Calculated properties

Q: What does PBEsol give for the (001) surface of Sr2SiO4 [Fddd] (12.9 Å film)?
A: The calculated E_gap is 3.5 eV.

Task: estimate the PBEsol result for Ga₂BP₂Sb [F222].
Answer: calculated E_gap 0.0 eV

Q: What does EAM (force field) give for Mg₂Pt₃Pd₈ [P-1]?
A: The GH is 34.68 GPa, the aggregate Young's modulus Y (VRH) is 96.51 GPa, the VRH Poisson's ratio is 0.391, the polycrystalline longitudinal sound velocity is 3.977 km/s, the transverse sound velocity vt of the polycrystalline aggregate is 1.680 km/s and the Debye temperature (elastic) is 227.1 K.

Task: estimate the PBEsol result for the (110) facet of Ti₂Pd₂GaBi [I-42d] (t_film = 8.6 Å).
Answer: work function 4.1 eV

Q: What does r2SCAN give for a substitutional Se impurity at the Pb site in pyrite-type plumbic oxide (substituted fraction x = 1/8) (remark: doubtful)?
A: The substitution energy is 2.1 eV.

Q: What does SevenNet-0+D3(BJ) (machine-learned potential) give for In₄AlAsSb₄ [Imm2] (remark: without LO-TO splitting)?
A: The highest phonon wavenumber at q = 0 (without LO–TO splitting) is 295 cm-1.

Q: What does r2SCAN give for Pd₆AlSn₂ [P-62m]?
A: The density of states N(E) averaged over approximately EF ± 0.2 eV is 0.311 states/eV per atom.

Task: estimate the r2SCAN result for Ga₄AlAs₃Sb₂ [Cm].
Answer: a-axis length 7.165 Å, lattice parameter b 4.157 Å, lattice parameter c 17.07 Å, crystal density 5.106 g cm⁻³, average nearest-neighbor distance 2.502 Å and average bond length from Ga to its 4 closest atoms 2.550 Å

Task: estimate the r2SCAN result for Au3Cu [C2/m].
Answer: a-axis length 5.670 Å, lattice parameter b 5.659 Å and lattice parameter c 8.545 Å

Task: estimate the DSH result for a neutral vacancy on the Mg sublattice (next to 1 Se and 3 Te) in Mg₂Cd₂SeTe₃ [C2] (32-atom supercell) (remark: doubtful: a hybrid seldom loses a moment, so this one has probably kept a false state from its start).
Answer: calculated largest gap near EF 1.910 eV, calculated energy separation between the highest filled and lowest empty states 0.000 eV, total spin moment ms of the cell 0.000 μ_B and highest spin moment of any atom 0.078 μ_B

Q: What does PBEsol give for the (101) facet of Zr₄CoPd [P4/mcc] (t_film = 6.2 Å)?
A: The work function is 3.7 eV.

Q: What does r2SCAN give for Ga₂Al₃O₈ [C2/m]?
A: The a-axis length is 9.728 Å, the lattice parameter b is 5.710 Å, the lattice parameter c is 4.897 Å, the crystal density is 4.580 g cm⁻³, the average nearest-neighbor distance is 1.855 Å and the conventional unit-cell parameter β is 111.8 degrees.

Task: estimate the vdW-DF3-opt1 result for the (110) facet of Pt₃Au [P4/mmm] (t_film = 3.9 Å) (remark: doubtful: it includes the strain energy of another functional's geometry).
Answer: surface energy σ 2.1 J/m^2

Q: What does PET-OMat-S (machine-learned potential) give for the (311) facet of L12 Ni₃Ge (t_film = 5.3 Å)?
A: The surface energy σ is 2.0 J/m^2.

In the lab, As2S3 (P21/c) shows a band gap of 2.5 eV (monoclinic).
Q: What does DD-RSH-CAM give for orpiment (diarsenic trisulfide) [P2₁/c]?
A: The calculated largest gap near EF is 3.027 eV and the calculated energy separation between the highest filled and lowest empty states is 3.027 eV.

Task: estimate the WC result for PtCoO2 [R-3m].
Answer: density of states N(E) averaged over approximately EF ± 0.4 eV 0.283 states/eV per atom